Relaxed structures from a DFT study of C on Si's site near the interface of SiO2 on the polar faces of 4H-SiC

They can include metastable forms and reference structures, such as a clean host or a free molecule. Learned potentials proposed many of the starting structures, and made any amorphous part.

A periodic cell (C92H8O63Si119), relaxed in HSE06:
282
Lattice="11.0972 0 0 -0.4268 11.089 0 -0.8096 0.6209 25.9901" pbc="T T T"
C 4.06 4.642 0.49
C 4.957 1.64 0.619
C 3.149 7.631 0.585
C 7.972 1.064 0.73
C 0.966 5.32 0.709
C 6.15 6.875 0.69
C 8.276 9.043 0.703
C 10.857 0.126 0.774
C 1.892 2.391 0.755
C 10.017 3.071 0.796
C 7.036 3.905 0.779
C 9.183 6.086 0.801
C 0.18 8.304 0.802
C 5.308 9.826 0.776
C 2.325 10.579 0.755
Si 3.639 2.902 1.214
Si 2.749 5.862 1.157
Si 5.734 5.141 1.285
Si 7.849 7.334 1.346
Si 4.865 8.095 1.311
Si 1.895 8.832 1.33
Si 7.036 10.34 1.269
Si 1.466 0.674 1.383
Si 6.604 2.188 1.35
Si 0.612 3.594 1.377
Si 8.739 4.337 1.392
Si -0.226 6.599 1.436
Si 9.982 9.513 1.38
Si 4.043 11.058 1.352
Si 9.639 1.379 1.499
C 2.752 5.851 3.114
C 6.597 2.16 3.236
C 3.627 2.903 3.15
C 5.727 5.12 3.189
C 7.873 7.328 3.229
C 4.872 8.079 3.202
C 1.907 8.814 3.222
C 7.036 10.322 3.188
C 4.039 11.046 3.235
C 1.473 0.676 3.262
C 9.605 1.397 3.334
C 0.624 3.62 3.257
C 8.737 4.367 3.264
C -0.222 6.581 3.288
C 10 9.529 3.26
Si 5.312 3.395 3.838
Si 2.347 4.132 3.812
Si 4.448 6.349 3.815
Si 1.499 7.08 3.844
Si 6.588 8.58 3.827
Si 6.173 0.437 3.859
Si 3.19 1.186 3.852
Si 0.214 1.904 3.919
Si 8.301 2.642 3.889
Si 10.448 4.852 3.89
Si 7.437 5.603 3.851
Si 9.58 7.812 3.886
Si 3.608 9.316 3.857
Si 0.621 10.033 3.877
Si 8.727 10.758 3.898
C 5.314 3.384 5.74
C 2.347 4.128 5.727
C 7.442 5.599 5.744
C 4.454 6.348 5.722
C 1.496 7.077 5.742
C 6.589 8.569 5.73
C 6.171 0.42 5.752
C 3.187 1.176 5.757
C 0.204 1.901 5.793
C 8.298 2.635 5.77
C 10.445 4.852 5.769
C 9.585 7.81 5.769
C 3.609 9.308 5.754
C 0.623 10.032 5.772
C 8.725 10.758 5.779
Si 1.485 0.671 6.402
Si 9.581 1.398 6.385
Si 6.586 2.14 6.377
Si 3.615 2.895 6.385
Si 0.644 3.631 6.379
Si 8.729 4.364 6.371
Si 5.729 5.115 6.358
Si 2.765 5.847 6.379
Si -0.214 6.582 6.369
Si 7.864 7.331 6.36
Si 4.885 8.071 6.368
Si 1.91 8.801 6.387
Si 10.012 9.534 6.399
Si 7.015 10.28 6.395
Si 4.039 11.029 6.389
C 8.733 4.358 8.25
C 5.727 5.112 8.243
C -0.21 6.582 8.246
C 7.862 7.334 8.237
C 1.482 0.669 8.294
C 9.579 1.39 8.258
C 6.582 2.126 8.261
C 3.615 2.885 8.286
C 0.648 3.627 8.258
C 2.761 5.841 8.279
C 4.888 8.065 8.266
C 1.91 8.797 8.28
C 10.013 9.535 8.284
C 7.015 10.28 8.288
C 4.036 11.021 8.289
Si 6.993 3.857 8.836
Si 9.164 6.115 8.825
Si 7.876 0.917 8.919
Si 4.883 1.651 8.945
Si 1.912 2.4 8.928
Si 10.043 3.105 8.85
Si 4.035 4.606 8.92
Si 1.055 5.345 8.912
Si 6.164 6.832 8.891
Si 3.191 7.565 8.919
Si 0.201 8.301 8.904
Si 8.297 9.046 8.906
Si 5.309 9.784 8.928
Si 2.334 10.522 8.921
Si -0.662 11.265 8.912
C 10.054 3.087 10.711
C 6.984 3.843 10.687
C 9.163 6.117 10.674
C 7.879 0.917 10.831
C 1.909 2.403 10.836
C 4.038 4.601 10.829
C 1.053 5.336 10.821
C 6.165 6.827 10.79
C 3.195 7.563 10.826
C 0.197 8.291 10.796
C 8.295 9.041 10.801
C 5.309 9.781 10.836
C 2.33 10.519 10.812
C -0.666 11.269 10.805
C 4.88 1.645 10.876
Si 8.733 4.349 11.095
Si 1.474 0.668 11.419
Si 5.771 5.087 11.392
Si -0.256 6.555 11.399
Si 7.882 7.294 11.392
Si 1.9 8.793 11.429
Si 10.014 9.536 11.4
Si 9.588 1.418 11.461
Si 6.606 2.159 11.457
Si 3.6 2.892 11.514
Si 0.604 3.614 11.461
Si 2.766 5.837 11.457
Si 4.901 8.056 11.476
Si 7.021 10.275 11.451
Si 4.022 10.994 11.498
C 8.74 4.327 12.818
C 1.476 0.663 13.279
C 5.818 5.071 13.272
C -0.283 6.52 13.299
C 7.901 7.258 13.288
C 1.882 8.786 13.307
C 10.014 9.545 13.27
C 7.02 10.27 13.344
C 9.583 1.439 13.441
C 6.622 2.169 13.388
C 0.563 3.612 13.416
C 2.786 5.849 13.361
C 4.918 8.048 13.425
C 4.018 10.973 13.43
C 3.579 2.907 13.486
Si 10.195 4.781 13.847
Si 7.639 5.425 13.794
Si 9.597 7.8 13.85
Si 8.357 2.871 13.878
Si 4.557 6.287 13.929
Si 1.423 7.059 13.901
Si 0.614 10.03 13.893
Si 8.73 10.758 13.947
Si 6.172 0.423 13.985
Si 3.151 1.13 14.002
Si 0.226 1.857 14.004
Si 5.35 3.405 13.97
Si 2.244 4.189 14.047
Si 6.668 8.514 13.977
Si 3.554 9.207 14.067
C 8.721 4.396 15.136
H 1.266 7.127 15.349
O 9.546 7.917 15.482
O 0.646 10.179 15.539
O 6.084 0.451 15.604
O 2.921 0.984 15.635
O 5.524 3.62 15.6
O 4.801 6.147 15.557
O 7.003 8.539 15.609
O 8.742 10.482 15.578
O 0.425 1.63 15.663
O 1.977 4.494 15.658
O 3.32 8.952 15.693
Si 8.501 8.971 16.147
H 8.703 4.438 16.222
Si 1.492 0.493 16.263
Si 5.182 4.9 16.527
H 10.392 1.876 16.998
Si 2.396 5.144 17.09
O 2.472 6.754 17.093
Si 6.219 0.755 17.171
Si 3.091 8.253 17.161
O 7.432 1.794 17.375
O 3.865 4.549 17.394
O 6.246 5.264 17.683
O 8.786 8.892 17.715
O 4.868 1.445 17.757
O 4.571 8.191 17.815
O 10.041 1.659 17.87
O 6.079 10.419 17.895
O 1.126 11.385 17.871
O 2.069 9.048 18.151
O 1.485 4.627 18.319
Si 8.626 2.16 18.401
O 8.652 3.779 18.616
Si 5.585 9.094 18.686
O 8.942 6.501 18.939
Si 8.449 8.048 19.042
Si 1.364 10.23 19.027
Si 4.485 2.204 19.139
O 2.927 2.611 19.225
O 6.836 8.188 19.185
Si 5.811 5.015 19.267
O 5.426 3.46 19.434
Si 1.846 3.73 19.631
Si 8.619 5.052 19.623
O 8.313 1.315 19.749
H 4.746 5.915 19.703
O -0.102 9.902 19.691
O 4.764 9.569 19.973
O 0.484 3.038 20.149
O 7.118 5.227 20.195
O 4.822 1.152 20.305
O 9.187 8.697 20.34
O 2.385 10.599 20.258
C -0.97 9.608 20.746
Si 3.961 10.747 20.701
O 9.639 4.719 20.823
O 2.409 4.647 20.871
Si 8.834 0.922 21.22
O 9.481 10.76 21.207
Si -0.528 3.493 21.336
O 9.679 2.215 21.743
O 0.978 6.656 21.714
O -0.255 9.066 21.819
O 7.469 0.708 22.127
Si 1.617 5.229 22.17
O 4.526 10.66 22.222
O 0.419 4.155 22.501
Si 0.137 7.699 22.623
Si 5.679 11.501 23.014
O 9.933 6.883 23.189
O 2.512 5.514 23.494
O 5.291 1.611 23.734
O 1.115 8.048 23.882
O 8.855 4.5 24.115
O 4.132 3.716 24.203
O 3.911 8.184 24.248
O 2.679 1.59 24.345
O 9.767 2.065 24.35
O 5.069 6.011 24.3
O 6.658 8.28 24.283
O 2.407 10.152 24.343
O 6.172 10.689 24.312
O 0.014 11.29 24.343
O 8.719 10.403 24.352
Si 9.589 5.939 24.458
Si 3.675 5.185 24.587
Si 4.142 2.208 24.699
Si 2.41 8.584 24.709
Si 5.302 7.535 24.81
Si 7.319 9.696 24.84
Si 1.519 11.355 24.902
Si 9.643 11.656 24.902
Si 8.803 3.159 25.063
O 7.448 2.179 25.346
O -0.095 5.747 25.276
O 8.54 6.793 25.358
H 0.997 3.014 25.651
H 6.256 4.512 25.675
H -0.655 8.878 25.698
H 4.468 10.462 25.674

A periodic cell (C92H8O63Si119, charge -1, net moment 1 μB), relaxed in HSE06:
282
Lattice="11.0972 0 0 -0.4268 11.089 0 -0.8096 0.6209 25.9901" pbc="T T T"
C 4.032 4.68 0.45
C 4.942 1.674 0.613
C 0.933 5.344 0.635
C 7.959 1.085 0.738
C 1.879 2.416 0.746
C 6.157 6.896 0.698
C 3.187 7.679 0.665
C 8.277 9.065 0.713
C 10.847 0.155 0.774
C 9.999 3.089 0.792
C 7.02 3.928 0.769
C 9.178 6.114 0.778
C 0.192 8.333 0.799
C 5.307 9.851 0.791
C 2.318 10.6 0.751
Si 2.728 5.911 1.097
Si 3.625 2.941 1.192
Si 6.59 2.212 1.344
Si 0.598 3.627 1.347
Si 5.713 5.166 1.257
Si 7.847 7.353 1.344
Si 4.869 8.118 1.332
Si 1.911 8.85 1.337
Si 7.032 10.36 1.269
Si 4.034 11.08 1.341
Si 1.462 0.695 1.372
Si 8.729 4.364 1.372
Si -0.228 6.624 1.398
Si 9.99 9.533 1.37
Si 9.63 1.403 1.496
C 3.619 2.924 3.143
C 2.738 5.864 3.099
C 6.59 2.177 3.236
C 0.617 3.639 3.242
C 5.717 5.135 3.179
C 7.875 7.344 3.234
C 4.885 8.098 3.227
C 1.904 8.836 3.238
C 7.035 10.338 3.196
C 4.036 11.064 3.234
C 1.469 0.694 3.26
C 9.6 1.414 3.335
C 8.73 4.387 3.254
C -0.224 6.595 3.268
C 10.002 9.547 3.26
Si 3.186 1.204 3.843
Si 5.304 3.413 3.829
Si 2.34 4.153 3.797
Si 7.429 5.619 3.841
Si 4.437 6.363 3.803
Si 1.497 7.094 3.831
Si 6.592 8.594 3.835
Si 6.17 0.452 3.856
Si 0.212 1.923 3.907
Si 8.296 2.659 3.881
Si 10.444 4.87 3.874
Si 9.583 7.825 3.876
Si 3.608 9.33 3.857
Si 0.621 10.049 3.877
Si 8.727 10.773 3.896
C 5.313 3.393 5.74
C 2.345 4.136 5.725
C 7.441 5.608 5.743
C 4.452 6.355 5.723
C 1.494 7.085 5.741
C 6.595 8.578 5.742
C 6.172 0.429 5.756
C 3.187 1.185 5.757
C 0.203 1.911 5.791
C 8.298 2.645 5.769
C 10.444 4.862 5.763
C 9.588 7.819 5.769
C 3.611 9.318 5.762
C 0.623 10.043 5.779
C 8.727 10.767 5.783
Si 1.484 0.68 6.4
Si 9.582 1.407 6.382
Si 6.587 2.149 6.374
Si 3.614 2.904 6.38
Si 0.643 3.641 6.373
Si 8.729 4.373 6.367
Si 5.729 5.123 6.354
Si 2.764 5.854 6.373
Si -0.212 6.59 6.365
Si 7.868 7.338 6.361
Si 4.887 8.077 6.366
Si 1.91 8.808 6.384
Si 10.014 9.541 6.399
Si 7.018 10.288 6.398
Si 4.04 11.037 6.389
C 5.732 5.114 8.247
C 7.868 7.334 8.245
C 1.484 0.671 8.298
C 9.582 1.391 8.263
C 6.587 2.126 8.265
C 3.619 2.886 8.287
C 0.65 3.629 8.259
C 8.737 4.359 8.254
C 2.764 5.844 8.281
C -0.207 6.584 8.25
C 4.893 8.066 8.272
C 1.913 8.798 8.284
C 10.017 9.535 8.292
C 7.02 10.281 8.298
C 4.041 11.022 8.295
Si 6.997 3.857 8.839
Si 9.169 6.114 8.831
Si 7.88 0.916 8.926
Si 4.888 1.651 8.944
Si 1.915 2.4 8.926
Si 10.046 3.103 8.853
Si 4.039 4.607 8.917
Si 1.058 5.346 8.911
Si 6.17 6.832 8.896
Si 3.196 7.567 8.921
Si 0.205 8.301 8.909
Si 8.303 9.045 8.914
Si 5.316 9.783 8.933
Si 2.337 10.521 8.921
Si -0.659 11.265 8.917
C 10.06 3.076 10.719
C 6.99 3.833 10.694
C 9.17 6.108 10.685
C 7.886 0.907 10.847
C 1.915 2.396 10.837
C 4.046 4.597 10.828
C 1.059 5.33 10.824
C 6.175 6.821 10.801
C 3.205 7.559 10.833
C 0.205 8.285 10.808
C 8.305 9.033 10.816
C 5.321 9.774 10.847
C 2.335 10.512 10.815
C -0.661 11.26 10.816
C 4.887 1.637 10.88
Si 8.74 4.338 11.102
Si 1.481 0.662 11.423
Si 5.779 5.079 11.396
Si -0.248 6.547 11.407
Si 7.893 7.285 11.408
Si 1.911 8.787 11.439
Si 10.022 9.528 11.42
Si 9.595 1.406 11.479
Si 6.612 2.147 11.468
Si 3.608 2.887 11.508
Si 0.611 3.606 11.463
Si 2.773 5.831 11.454
Si 4.913 8.051 11.489
Si 7.033 10.262 11.473
Si 4.027 10.983 11.497
C 8.747 4.307 12.826
C 1.486 0.653 13.284
C 5.827 5.056 13.279
C -0.271 6.505 13.309
C 7.918 7.242 13.309
C 1.897 8.773 13.323
C 10.029 9.529 13.297
C 6.627 2.146 13.409
C 0.571 3.598 13.418
C 2.796 5.838 13.354
C 4.937 8.035 13.445
C 7.037 10.247 13.376
C 4.023 10.954 13.423
C 9.591 1.415 13.475
C 3.588 2.898 13.473
Si 7.65 5.407 13.805
Si 8.366 2.853 13.896
Si 10.203 4.765 13.854
Si 4.563 6.273 13.93
Si 1.435 7.043 13.907
Si 9.614 7.782 13.879
Si 0.633 10.02 13.908
Si 6.171 0.391 13.993
Si 3.167 1.123 13.987
Si 0.237 1.844 14.02
Si 5.355 3.389 13.972
Si 2.254 4.178 14.038
Si 6.692 8.49 14.021
Si 8.744 10.727 14.003
Si 3.57 9.188 14.091
C 8.729 4.382 15.144
H 1.291 7.107 15.357
O 9.586 7.882 15.514
O 2.957 0.998 15.621
O 5.51 3.599 15.603
O 1.994 4.487 15.645
O 4.782 6.129 15.557
O 0.689 10.18 15.553
O 8.768 10.418 15.637
O 5.594 11.426 15.606
O 0.448 1.621 15.681
O 7.049 8.487 15.654
O 3.357 8.918 15.726
H 8.714 4.426 16.228
Si 8.545 8.905 16.239
Si 1.541 0.501 16.263
Si 5.169 4.883 16.525
H 10.401 1.668 17.07
Si 2.39 5.117 17.091
O 2.459 6.733 17.128
Si 6.194 0.618 17.173
Si 3.107 8.224 17.201
O 7.43 1.634 17.309
O 3.861 4.534 17.402
O 6.244 5.262 17.657
O 4.861 1.319 17.789
O 8.849 8.763 17.818
O 10.012 1.39 17.908
O 4.569 8.123 17.9
O 6.107 10.29 17.89
O 1.217 11.419 17.866
O 2.08 9.052 18.161
O 1.468 4.535 18.276
Si 8.6 1.984 18.358
O 8.671 3.6 18.443
O 8.878 6.229 18.505
Si 5.654 8.984 18.743
Si 8.509 7.725 19.046
Si 1.452 10.279 19.039
Si 4.544 2.149 19.155
Si 5.868 4.954 19.242
O 6.905 8.053 19.217
O 3.018 2.645 19.309
O 5.529 3.386 19.337
Si 8.662 4.89 19.401
Si 1.873 3.733 19.643
O 8.194 1.31 19.765
H 4.811 5.816 19.762
O 0.004 10.034 19.784
O 4.898 9.528 20.048
O 7.222 5.123 20.105
O 0.573 2.934 20.174
O 2.516 10.61 20.23
O 4.937 1.13 20.331
O 9.324 7.727 20.46
O 9.727 4.657 20.58
Si 4.07 10.723 20.733
O 2.292 4.797 20.802
C -0.52 10.213 21.062
O 9.285 10.697 21.075
Si 8.776 0.956 21.225
Si -0.498 3.474 21.27
O 0.639 6.692 21.515
O 9.676 2.226 21.695
Si -0.719 7.573 21.742
O -0.329 9.172 21.898
Si 1.46 5.394 22.096
O 7.456 0.766 22.179
O 4.559 10.665 22.27
O 0.338 4.229 22.448
O 9.628 6.842 23.004
Si 5.674 11.545 23.07
O 2.493 5.553 23.33
O 5.279 1.673 23.738
O 8.749 4.526 24.109
O 4.043 3.759 24.184
O 1.196 7.713 24.163
O 2.679 1.574 24.34
O 9.724 2.1 24.336
O 5.007 6.071 24.268
O 3.957 8.323 24.324
O 6.659 8.32 24.28
O 2.32 10.11 24.317
O -0.009 11.366 24.337
Si 9.509 5.983 24.378
O 8.705 10.442 24.352
O 6.17 10.745 24.369
Si 3.593 5.254 24.499
Si 4.106 2.255 24.691
Si 2.366 8.527 24.735
Si 5.289 7.583 24.813
Si 10.051 0.609 24.9
Si 7.316 9.723 24.852
Si 1.503 11.335 24.884
Si 8.765 3.193 25.058
O -0.214 5.682 25.229
O 8.517 6.855 25.334
O 7.422 2.2 25.355
H 0.988 3.028 25.641
H 6.232 4.53 25.664
H -0.592 8.891 25.692
H 4.452 10.454 25.689

A periodic cell (C92H8O63Si119, charge -2), relaxed in HSE06:
282
Lattice="11.0972 0 0 -0.4268 11.089 0 -0.8096 0.6209 25.9901" pbc="T T T"
C 4.008 4.689 0.473
C 0.917 5.351 0.639
C 7.93 1.091 0.734
C 4.87 1.693 0.659
C 9.155 6.104 0.737
C 6.127 6.902 0.7
C 3.153 7.688 0.655
C 8.249 9.075 0.676
C 2.242 10.605 0.728
C 1.853 2.429 0.77
C 9.986 3.071 0.772
C 6.99 3.926 0.763
C 0.154 8.344 0.783
C 5.275 9.866 0.775
C 10.814 0.208 0.865
Si 2.703 5.923 1.108
Si 3.575 2.954 1.233
Si 7.014 10.368 1.243
Si 6.559 2.209 1.335
Si 0.568 3.626 1.343
Si 8.716 4.348 1.336
Si 5.694 5.17 1.26
Si 7.836 7.364 1.31
Si 4.839 8.131 1.32
Si 1.862 8.861 1.32
Si 9.979 9.613 1.303
Si 3.969 11.077 1.325
Si 1.37 0.698 1.361
Si -0.258 6.639 1.372
Si 9.628 1.38 1.503
C 2.72 5.87 3.104
C 6.565 2.18 3.233
C 3.595 2.934 3.168
C 0.596 3.644 3.244
C 8.712 4.387 3.234
C 5.701 5.138 3.18
C 7.861 7.344 3.211
C 4.864 8.103 3.219
C 1.881 8.839 3.23
C 9.977 9.54 3.248
C 7.017 10.339 3.181
C 4.007 11.063 3.226
C 1.465 0.705 3.278
C -0.245 6.596 3.252
C 9.562 1.435 3.358
Si 6.15 0.449 3.834
Si 3.163 1.205 3.845
Si 5.286 3.414 3.826
Si 2.314 4.158 3.799
Si 7.419 5.621 3.819
Si 4.422 6.368 3.793
Si 1.473 7.1 3.815
Si 6.58 8.597 3.811
Si 3.584 9.332 3.844
Si 0.19 1.92 3.898
Si 8.274 2.664 3.876
Si 10.424 4.872 3.856
Si 9.569 7.835 3.854
Si 0.592 10.059 3.855
Si 8.717 10.776 3.873
C 6.163 0.426 5.745
C 5.304 3.394 5.74
C 2.333 4.138 5.728
C 7.434 5.608 5.731
C 4.444 6.354 5.717
C 1.484 7.084 5.733
C 6.588 8.575 5.728
C 3.184 1.185 5.764
C 0.195 1.913 5.792
C 8.282 2.651 5.772
C 10.433 4.862 5.755
C 9.579 7.814 5.759
C 3.601 9.316 5.755
C 0.614 10.041 5.772
C 8.717 10.765 5.775
Si 5.724 5.122 6.34
Si -0.222 6.587 6.349
Si 7.864 7.336 6.342
Si 4.882 8.077 6.349
Si 1.477 0.678 6.385
Si 9.572 1.406 6.364
Si 6.578 2.147 6.362
Si 3.607 2.903 6.372
Si 0.632 3.639 6.361
Si 8.721 4.374 6.355
Si 2.755 5.854 6.361
Si 1.9 8.808 6.369
Si 10.006 9.539 6.379
Si 7.013 10.286 6.377
Si 4.034 11.035 6.377
C 8.74 4.356 8.248
C 5.735 5.109 8.238
C -0.203 6.578 8.242
C 7.872 7.329 8.233
C 1.487 0.666 8.292
C 9.583 1.386 8.253
C 6.587 2.12 8.258
C 3.62 2.883 8.284
C 0.651 3.626 8.254
C 2.767 5.839 8.275
C 4.897 8.061 8.262
C 1.916 8.793 8.277
C 10.019 9.53 8.282
C 7.022 10.275 8.286
C 4.044 11.015 8.289
Si 10.05 3.097 8.839
Si 7.002 3.851 8.824
Si 9.174 6.11 8.817
Si 7.885 0.909 8.908
Si 4.891 1.645 8.931
Si 1.918 2.395 8.915
Si 4.043 4.603 8.906
Si 1.063 5.34 8.9
Si 6.177 6.825 8.877
Si 3.201 7.56 8.906
Si 0.209 8.295 8.893
Si 8.307 9.04 8.897
Si 5.321 9.778 8.918
Si 2.342 10.516 8.909
Si -0.655 11.259 8.9
C 10.074 3.068 10.709
C 7.006 3.825 10.681
C 9.186 6.101 10.675
C 7.901 0.897 10.832
C 1.928 2.387 10.832
C 4.06 4.586 10.822
C 1.074 5.32 10.82
C 6.193 6.808 10.783
C 3.222 7.546 10.823
C 0.22 8.275 10.796
C 8.318 9.024 10.804
C 5.335 9.764 10.836
C 2.352 10.503 10.81
C -0.647 11.252 10.804
C 4.901 1.628 10.871
Si 8.756 4.332 11.086
Si 1.495 0.651 11.41
Si 6.629 2.138 11.445
Si 5.796 5.068 11.379
Si 2.789 5.82 11.447
Si -0.231 6.539 11.396
Si 7.908 7.277 11.392
Si 1.928 8.774 11.421
Si 10.037 9.518 11.4
Si 9.61 1.398 11.459
Si 3.623 2.875 11.497
Si 0.625 3.595 11.454
Si 4.936 8.034 11.464
Si 7.047 10.254 11.456
Si 4.048 10.975 11.487
C 8.772 4.301 12.812
C 1.508 0.637 13.275
C 5.852 5.041 13.261
C -0.246 6.494 13.303
C 7.942 7.231 13.297
C 1.927 8.756 13.305
C 10.052 9.517 13.277
C 6.655 2.137 13.379
C 0.593 3.583 13.418
C 2.82 5.82 13.356
C 4.976 8.011 13.411
C 7.061 10.24 13.363
C 4.058 10.943 13.423
C 9.614 1.408 13.454
C 3.612 2.879 13.471
Si 10.226 4.753 13.844
Si 7.672 5.396 13.791
Si 8.389 2.843 13.872
Si 5.385 3.372 13.949
Si 4.593 6.254 13.918
Si 1.462 7.03 13.902
Si 9.639 7.772 13.863
Si 0.659 9.999 13.884
Si 6.209 0.394 13.988
Si 3.189 1.101 13.985
Si 0.258 1.825 14.013
Si 2.28 4.156 14.037
Si 6.723 8.483 14.004
Si 3.618 9.163 14.04
Si 8.771 10.722 13.974
C 8.749 4.364 15.13
H 1.322 7.098 15.354
O 4.831 6.095 15.548
O 9.615 7.884 15.497
O 0.715 10.134 15.529
O 6.12 0.421 15.608
O 2.968 0.959 15.619
O 5.574 3.57 15.577
O 7.086 8.5 15.64
O 8.805 10.434 15.61
O 0.457 1.576 15.676
O 2.029 4.435 15.653
O 3.482 8.837 15.66
Si 1.55 0.452 16.25
H 8.732 4.4 16.215
Si 8.587 8.924 16.213
Si 5.228 4.841 16.51
H 10.389 1.576 17.102
Si 2.456 5.048 17.098
O 2.569 6.662 17.101
Si 3.273 8.128 17.119
Si 6.226 0.665 17.191
O 3.929 4.457 17.386
O 7.475 1.633 17.472
O 6.312 5.218 17.633
O 4.883 1.411 17.739
O 8.917 8.825 17.791
O 4.71 8.044 17.859
O 6.077 10.306 17.871
O 1.206 11.327 17.853
O 10.054 1.297 17.962
O 2.292 9.027 18.016
O 1.546 4.489 18.304
O 8.9 6.273 18.352
Si 8.688 1.933 18.493
O 8.821 3.557 18.532
Si 5.725 8.97 18.723
Si 1.656 10.175 18.941
Si 8.583 7.746 18.986
Si 4.594 2.175 19.155
Si 5.966 4.976 19.238
O 6.992 8.067 19.175
Si 8.784 4.965 19.312
O 3.05 2.605 19.39
O 5.544 3.437 19.39
Si 1.902 3.705 19.704
H 4.95 5.891 19.747
O 0.451 9.479 19.835
O 8.354 1.238 19.915
O 2.719 10.664 20.048
O 7.352 5.137 20.054
O 5.014 9.476 20.067
O 5.127 1.117 20.236
O 0.548 2.99 20.249
O 9.985 5.003 20.378
O 9.361 7.709 20.414
Si 4.213 10.737 20.674
O 2.357 4.778 20.843
C 0.256 9.996 21.093
Si -0.519 3.749 21.229
Si 8.562 1.453 21.507
O 0.75 6.737 21.466
O 9.284 2.902 21.618
Si -0.676 7.491 21.689
O -0.279 9.111 21.874
Si 1.53 5.452 22.108
O 7.119 1.351 22.24
O 4.572 10.726 22.237
O 9.147 11.493 22.18
O 0.339 4.367 22.459
O 9.672 6.759 22.946
Si 5.994 0.574 23.13
O 2.517 5.64 23.357
Si 9.537 11.496 23.776
O 5.072 1.574 23.94
O 8.822 4.448 24.114
O 1.141 7.826 24.109
O -0.022 11.248 24.101
O 9.625 1.957 24.189
O 3.952 3.756 24.193
O 5.004 6.045 24.295
O 3.912 8.289 24.305
O 6.597 8.296 24.269
O 8.752 10.145 24.261
O 6.275 10.777 24.25
O 2.483 1.654 24.396
Si 9.533 5.925 24.362
O 2.367 10.174 24.359
Si 3.578 5.263 24.541
Si 2.335 8.572 24.725
Si 3.922 2.278 24.785
Si 5.246 7.57 24.822
Si 7.309 9.677 24.813
Si 1.393 11.332 24.851
Si 8.801 3.074 25.038
O -0.181 5.698 25.218
O 8.513 6.81 25.285
O 7.394 2.197 25.353
H 0.972 3.033 25.667
H 6.204 4.519 25.659
H -0.62 8.915 25.676
H 4.414 10.47 25.672
